Computed values

rev-vdW-DF2 run on AgP2BiSe6 (R-3), sheet, 1 layer (remark: doubtful) finished: electron affinity χ = 4.48 eV